Calculations on PtNi3S6 (R32) with r2SCAN yield a density of states within about 0.4 eV of the Fermi energy of 0.560 states/eV per atom and an E − E(R3 ordering) of 4.785 meV per atom.

With HSE06+D3, we obtain for Sn<sub>2</sub>PtS<sub>3</sub>Se<sub>3</sub> (#156) (+1% uniaxial strain along [1-100]) a cell volume per atom of 23 A^3/atom.

Calculations on HgCd3STe3 (R3m) with MACE-MPA-0 (machine-learned potential) yield a lowest q = 0 optical phonon frequency ν<sub>opt</sub> (minus sign if imaginary) of 21.28 cm^-1.

With AM05, we obtain for HfAlIr<sub>2</sub> (#225) a density of states within about 0.2 eV of the Fermi energy of 0.888 states/eV per atom and an average Fermi velocity of 3.282 10⁵ m/s.

With TM, we obtain for PuRuB<sub>4</sub> (#65) (+3% uniaxial strain along [010]) (remark: not the ground state) a density of states within about 0.4 eV of the Fermi energy of 0.644 states/eV per atom, a spin polarisation near the Fermi level of 60.46 % and a maximum local spin moment of 4.508 μB.

With HISS, we obtain for IrAl<sub>8</sub> (#139) (-2.25% biaxial strain in the (110) plane) a cell volume per atom of 15 A^3/atom.

With r2SCAN, we obtain for BaAsP<sub>2</sub> (#2) a B<sub>0</sub> of 43 GPa.

Calculations on MgAl<sub>2</sub>P<sub>2</sub> (#194) with HSE06 yield a calculated electronic band gap of 0.3 eV.

With r2SCAN+D3(BJ), we obtain for C<sub>6</sub>Cl<sub>2</sub>N<sub>2</sub>S<sub>4</sub> (#14) (at 4 GPa) (remark: doubtful) a directional harmonic mean hole mass ⟨1/m<sub>h</sub>*⟩⁻¹ of 1.512 mₑ.

With TM, we obtain for Cr2Mn3Al (P4/mmm) (+1.5% biaxial strain in the (100) plane) a density of states within about 0.2 eV of the Fermi energy of 0.583 states/eV per atom and an average of the two in-plane principal stresses (tension taken as positive) of 8.980 GPa.

Calculations on In<sub>2</sub>BPAs<sub>2</sub> (#44) with SevenNet-l3i5 (machine-learned potential) yield a Hill shear modulus of 19.72 GPa, a polycrystalline Young's modulus (Hill) of 50.48 GPa, a ν<sub>H</sub> of 0.280, a calculated Vickers hardness (empirical relation) of 2.978 GPa, an aggregate compressional wave velocity V<sub>P</sub> of 3.514 km/s and a transverse sound velocity v<sub>t</sub> of the polycrystalline aggregate of 1.943 km/s.

With r2SCAN, we obtain for Ba<sub>2</sub>LaNbO<sub>6</sub> (#12) (+3% shear strain between [010] and [100]) a total energy per atom referenced to zero strain of 1.379 meV per atom and a shear stress σ<sub>s</sub> of 0.997 GPa.

Calculations on C10H6Tl2F4N4 (C2/m) (at 2 GPa) with GLLB-SC (remark: doubtful) yield a directional harmonic mean hole mass ⟨1/m<sub>h</sub>*⟩⁻¹ of 2.654 mₑ.

With GW (G0W0@HSE06), we obtain for CSe<sub>2</sub> (#33) a calculated minimum direct band gap of 4.457 eV.

With r2SCAN+rVV10, we obtain for MnPtZn<sub>2</sub> (#139) (at 3 GPa) a density of states within about 0.2 eV of the Fermi energy of 0.268 states/eV per atom, an average Fermi velocity of 7.851 10⁵ m/s, a spin polarisation near the Fermi level of -6.30 % and a maximum local spin moment of 3.860 μB.

With HSE06, we obtain for Mg<sub>8</sub>Pt<sub>4</sub>Pd<sub>2</sub>LiZn (#10) a density of states within about 0.4 eV of the Fermi energy of 0.287 states/eV per atom.

Calculations on Ca2Rh2Zn (Immm) with HSE06 yield a heat of formation of -0.5 eV/atom.

With PBEsol, we obtain for Ti<sub>4</sub>WMn<sub>5</sub> (#123) a heat of formation of -0.3 eV/atom.

Calculations on Ca<sub>2</sub>HgO<sub>2</sub>Br<sub>2</sub> (#12) with MACE-MPA-0+D3(BJ) (machine-learned potential) (remark: without LO-TO splitting) yield a highest optical phonon frequency at Γ of 574 cm^-1.

Calculations on In<sub>3</sub>AlSb<sub>4</sub> (#25) with PET-OMat-S (machine-learned potential) yield a cell volume per atom of 35 A^3/atom.

Calculations on Sc<sub>3</sub>TiSn<sub>2</sub>N<sub>2</sub> (#156) with SevenNet-l3i5 (machine-learned potential) yield a single-crystal elastic constant C44 of 56.26 GPa, a ν<sub>H</sub> of 0.304, an aggregate compressional wave velocity V<sub>P</sub> of 5.745 km/s, a transverse sound velocity v<sub>t</sub> of the polycrystalline aggregate of 3.051 km/s and a θ<sub>D</sub> from elastic constants of 397.9 K.

With MACE-MPA-0 (machine-learned potential), we obtain for Be2ZnHg5S8 (C2) a heat of formation of -0.4 eV/atom.

Calculations on FrRb<sub>2</sub>VTe<sub>4</sub> (#121) with r2SCAN yield a cell volume per atom of 45 A^3/atom.

With PBEsol, we obtain for Ga2AlN2P (P3m1) a heat of formation of -0.5 eV/atom.

Calculations on W3MoSe4Te4 (Pm) (-1.5% biaxial strain in the (001) plane) with rev-vdW-DF2 yield a cell volume per atom of 24 A^3/atom.

With HSE06, we obtain for VPtGa (#194) (remark: not the ground state; doubtful) a cell volume per atom of 14 A^3/atom.

Calculations on FePt<sub>3</sub>Zn<sub>2</sub> (#123) with PBEsol+SOC yield a density of states within about 0.2 eV of the Fermi energy of 0.656 states/eV per atom, a maximum local spin moment of 3.097 μB and a maximum absolute m<sub>orb</sub> over all atomic sites of 0.053 μB.

With LDA, we obtain for Ca<sub>2</sub>V<sub>3</sub>O<sub>8</sub> (#12) (+1.5% biaxial strain in the (001) plane, other dimensions held) a density of states within about 0.4 eV of the Fermi energy of 0.422 states/eV per atom, a spin polarisation near the Fermi level of 96.26 % and a maximum local spin moment of 1.104 μB.

Calculations on NbVFe<sub>6</sub> (#187) with PBEsol yield a theoretical density of 8.837 g cm⁻³, an average nearest-neighbor distance of 2.453 Å, an a of 5.045 Å, a c lattice constant of 4.082 Å and a mean distance d<sub>avg</sub> of the 12 nearest atoms from the Fe site of 2.510 Å.

Calculations on Li<sub>5</sub>NBr<sub>2</sub> (#71) (-1.5% biaxial strain in the (001) plane) with r2SCAN yield a cell volume per atom of 17 A^3/atom.

With PBEsol, we obtain for AgCu<sub>6</sub>Ge (#187) a heat of formation of 0.0 eV/atom.

Calculations on Sr<sub>2</sub>Nb<sub>3</sub>O<sub>8</sub> (#12) with r2SCAN yield a mean distance d<sub>avg</sub> of the 6 nearest atoms from the Nb site of 2.081 Å.